Cs2TeSe2 [Cmc21], +0.8% uniaxial strain along [010] by PBE → unit-cell parameter a 8.181 Å, unit cell dimension b 11.97 Å, c-axis length 8.437 Å, density 4.432 g/cc, mean NN distance 3.032 Å, smallest first-neighbour distance of cesium 3.691 Å
TiSi (titanium monosilicide) [Cmmm], uniaxially strained by +1% along [010] by PBE → unit-cell parameter a 3.629 Å, unit cell dimension b 4.256 Å, c-axis length 3.803 Å, density 4.295 g/cc, mean NN distance 2.628 Å, smallest first-neighbour distance of silicon 2.628 Å; vs lab value: unstrained TiSi (Pnma): density = 4.21 g/cm³ (X-ray)